Computed values

At the r2SCAN+U+rVV10 and HSE06 level, FeCl3 (P312) shows a ν of the strongest IR band of 245 cm⁻¹, an integrated IR intensity (strongest peak) of 333 km/mol, an IR intensity summed over all modes of 971 km/mol and a highest polar LO phonon frequency of 346 cm⁻¹.

According to r²SCAN, Er2Si2O7 (C2/m, #12) has a ν of the strongest IR band of 911 cm⁻¹, an integrated IR intensity (strongest peak) of 2071 km/mol, an IR intensity summed over all modes of 8981 km/mol and a highest polar LO phonon frequency of 1159 cm⁻¹.

At the r2SCAN+rVV10 and r2SCAN level, Ag4TiTe4 (I-42m) shows a ν of the strongest IR band of 250 cm⁻¹, an integrated IR intensity (strongest peak) of 229 km/mol, an IR intensity summed over all modes of 500 km/mol and a highest polar LO phonon frequency of 255 cm⁻¹.

At the r2SCAN+rVV10 and r2SCAN level, Sr2SiTe2S2 (P2_1/m, #11) shows a ν of the strongest IR band of 393 cm⁻¹, an integrated IR intensity (strongest peak) of 478 km/mol, an IR intensity summed over all modes of 2038 km/mol and a highest polar LO phonon frequency of 518 cm⁻¹.

According to r2SCAN+U and HSE06, double perovskite Ca2CrSbO6 has a ν of the strongest IR band of 630 cm⁻¹, an integrated IR intensity (strongest peak) of 1005 km/mol, an IR intensity summed over all modes of 8435 km/mol and a highest polar LO phonon frequency of 766 cm⁻¹.

According to r²SCAN, MgAs2O4 (P4_2/mbc, #135) has a ν of the strongest IR band of 430 cm⁻¹, an integrated IR intensity (strongest peak) of 1760 km/mol, an IR intensity summed over all modes of 4723 km/mol and a highest polar LO phonon frequency of 830 cm⁻¹.

At the r2SCAN+U and HSE06 level, CoIn2SnO6 (R3, #146) shows a ν of the strongest IR band of 443 cm⁻¹, an integrated IR intensity (strongest peak) of 2370 km/mol, an IR intensity summed over all modes of 6624 km/mol and a highest polar LO phonon frequency of 651 cm⁻¹.

According to r²SCAN, NaTbS2 (R-3m, #166) has a ν of the strongest IR band of 184 cm⁻¹, an integrated IR intensity (strongest peak) of 1170 km/mol, an IR intensity summed over all modes of 1525 km/mol and a highest polar LO phonon frequency of 311 cm⁻¹.

According to r²SCAN, Cu2ZnTiS4 (I-42m, #121) has a ν of the strongest IR band of 400 cm⁻¹, an integrated IR intensity (strongest peak) of 1387 km/mol, an IR intensity summed over all modes of 2921 km/mol and a highest polar LO phonon frequency of 440 cm⁻¹.

At the r2SCAN+U and HSE06 level, Zn2FeCr3O8 (R-3m) shows a ν of the strongest IR band of 473 cm⁻¹, an integrated IR intensity (strongest peak) of 3808 km/mol, an IR intensity summed over all modes of 9343 km/mol and a highest polar LO phonon frequency of 699 cm⁻¹.

According to r²SCAN, Ca4Al2Si2O11 (C2, #5) has a ν of the strongest IR band of 1083 cm⁻¹, an integrated IR intensity (strongest peak) of 1227 km/mol, an IR intensity summed over all modes of 14502 km/mol and a highest polar LO phonon frequency of 1142 cm⁻¹.

At the r2SCAN+rVV10 and r2SCAN level, FeC6N6H4 (P2_1/c, #14) shows a ν of the strongest IR band of 3093 cm⁻¹, an integrated IR intensity (strongest peak) of 10714 km/mol, an IR intensity summed over all modes of 35695 km/mol and a highest polar LO phonon frequency of 3232 cm⁻¹.